Simulation summary

formula; space group; theory; result
titanium molybdenum selenide (Ti₄MoSe₄); I4/m; r2SCAN; "mean Bader basin volume (Ti) 10.7 Å³; mean Bader basin volume (Mo) 17.6 Å³; mean Bader basin volume (Se) 25.4 Å³"
YPS4; P-1; r2SCAN+rVV10; "mean Bader basin volume (Y) 14.6 Å³; mean Bader basin volume (P) 9.9 Å³; mean Bader basin volume (S) 29.2 Å³"
MgCuZn3; Cmcm; r2SCAN; "mean Bader basin volume (Mg) 6.6 Å³; mean Bader basin volume (Cu) 15.6 Å³; mean Bader basin volume (Zn) 18.2 Å³"
palladium titanium sulfide (PdTi₂S₄); C2/m; r2SCAN; "mean Bader basin volume (Pd) 15.7 Å³; mean Bader basin volume (Ti) 8.9 Å³; mean Bader basin volume (S) 22.1 Å³"
SrCo2O4; P21/m; r2SCAN+U; "mean Bader basin volume (Sr) 16.4 Å³; mean Bader basin volume (Co) 7.2 Å³; mean Bader basin volume (O) 11.6 Å³"
CdGeN2; Pna21; r2SCAN; "mean Bader basin volume (Cd) 16.1 Å³; mean Bader basin volume (Ge) 8.8 Å³; mean Bader basin volume (N) 13.8 Å³"
Y5MgRu4; P4/mmm; r2SCAN; "mean Bader basin volume (Y) 15.8 Å³; mean Bader basin volume (Mg) 28.1 Å³; mean Bader basin volume (Ru) 26.6 Å³"
Pd₅Au₆In intermetallic; Cmmm; r2SCAN; "mean Bader basin volume (Pd) 15.5 Å³; mean Bader basin volume (Au) 17.8 Å³; mean Bader basin volume (In) 14.3 Å³"
La2Ni3IrSb4; P-4m2; r2SCAN; "mean Bader basin volume (La) 22.0 Å³; mean Bader basin volume (Ni) 15.3 Å³; mean Bader basin volume (Ir) 23.2 Å³; mean Bader basin volume (Sb) 23.5 Å³"
Ba₂NiAsN; P4/mmm; r2SCAN; "mean Bader basin volume (Ba) 25.7 Å³; mean Bader basin volume (Ni) 18.4 Å³; mean Bader basin volume (As) 35.8 Å³; mean Bader basin volume (N) 14.7 Å³"
calcium indium germanide (CaIn₂Ge); P4/mmm; r2SCAN; "mean Bader basin volume (Ca) 13.9 Å³; mean Bader basin volume (In) 26.5 Å³; mean Bader basin volume (Ge) 28.5 Å³"
Sb₂TeSe₅; Cmcm; r2SCAN+rVV10; "mean Bader basin volume (Sb) 23.2 Å³; mean Bader basin volume (Te) 25.2 Å³; mean Bader basin volume (Se) 34.3 Å³"
yttrium cobalt gallium germanide (Y₂Co₄GaGe₃); P4̄m2; r2SCAN; "mean Bader basin volume (Y) 14.9 Å³; mean Bader basin volume (Co) 14.7 Å³; mean Bader basin volume (Ga) 15.0 Å³; mean Bader basin volume (Ge) 18.2 Å³"
Ac2MnScO6; P4/mmm; r2SCAN+U; "mean Bader basin volume (Mn) 7.3 Å³; mean Bader basin volume (Sc) 7.5 Å³; mean Bader basin volume (Ac) 20.8 Å³; mean Bader basin volume (O) 12.5 Å³"
Ta2NbGa; P4/mmm; r2SCAN; "mean Bader basin volume (Ta) 17.4 Å³; mean Bader basin volume (Nb) 16.3 Å³; mean Bader basin volume (Ga) 17.2 Å³"
MoRh₄ intermetallic; I4/m; r2SCAN; "mean Bader basin volume (Mo) 12.6 Å³; mean Bader basin volume (Rh) 14.4 Å³"